Task: estimate the r2SCAN+D3(BJ) result for O8 Se3 Te1 in Pm, #6 (remark: doubtful: the cell and its end members may not have kept one structure).
Answer: energy relative to the composition-weighted average of SeO2 and TeO2 in their Pmc21 forms -0.028 meV/atom

Task: estimate the rev-vdW-DF2 result for O4 Se1 Te1 in Pmc2_1, #26 (remark: doubtful: the cell and its end members may not have kept one structure).
Answer: energy relative to the composition-weighted average of SeO2 and TeO2 in their Pmc21 forms -3.796 meV/atom

Task: estimate the rev-vdW-DF2 result for O8 Se1 Te3 in Pm, #6 (remark: doubtful: the cell and its end members may not have kept one structure).
Answer: energy relative to the composition-weighted average of SeO2 and TeO2 in their Pmc21 forms 1.860 meV/atom